DFT results

Formula	Symmetry	System	Functional	Remark	Result
CsCl-type ZnAu	-	at 15 GPa	r²SCAN+SOC	-	density of states within about 0.2 eV of the Fermi energy 0.215 states/eV per atom; average Fermi velocity 15.11 10⁵ m/s
PdCoGe2	Pmn2_1	-	PBEsol	-	a 3.402 Å; cell length b 5.498 Å; unit-cell edge length c 6.099 Å; mass density 9.043 g cm⁻³; average nearest-neighbor distance ⟨d_NN⟩ 2.381 Å; smallest first-neighbour distance of palladium 2.376 Å
FeScBi2O6	R3	-	SevenNet-l3i5 (machine-learned potential)	-	volume per atom 13.4 Å3/atom
ordered ScGa0.5Al0.5S3	R3	-	PBEsol	-	Θ_D (elastic) 359.8 K
PbCsICl2	P4/mmm	-	r²SCAN+D3(BJ)	-	ΔH_f -1.65 eV per atom
Hf2BiNaO6	P4mm	-	r²SCAN	-	volume per atom 13.9 Å3/atom
InCl	-	sheet	HSE06@PBE	-	CBM depth below vacuum 2.25 eV
FeMn3Si4	R3	sheared by +4.5% between the [0001] and [11-20] axes	LDA	-	density of states within about 0.2 eV of the Fermi energy 1.007 states/eV per atom; total energy per atom referenced to zero strain 9.501 meV atom⁻¹; shear stress component 6.275 GPa
NbWC2	R-3m	-	r²SCAN	-	density of states within about 0.2 eV of the Fermi energy 0.405 states/eV per atom; average Fermi velocity 7.206 10⁵ m/s
PbZnO2	P4mm	-3% strain applied along the [100] axis	rev-vdW-DF2	doubtful	hole effective mass (harmonic mean over directions) 0.730 m_e
VTaN2	Cm	-	MACE-MPA-0 (machine-learned potential)	doubtful: it relaxed to a cell whose proportions differ from the given one's by over 8%	ΔH_f -0.87 eV per atom
Co7Zr4Ge6	Im-3m	+3% strain applied along the [001] axis	PBE	-	density of states within about 0.4 eV of the Fermi energy 0.562 states/eV per atom; total energy per atom referenced to zero strain 8.057 meV atom⁻¹; uniaxial stress (tension positive) 5.979 GPa